Formula	Space group	Method	3p-projected electron count per Al site in the occupied bands	Band center ε_3p − E<sub>F</sub> of occupied Al states [eV]	4s-projected electron count per Ge site in the occupied bands	Band center ε_4s − E<sub>F</sub> of occupied Ge states [eV]	4p-projected electron count per Ge site in the occupied bands	Band center ε_4p − E<sub>F</sub> of occupied Ge states [eV]
La<sub>2</sub>AuAl<sub>6</sub>Ge<sub>4</sub>	R-3m	r2SCAN	2.0	-4.54	1.3	-9.22	3.1	-3.28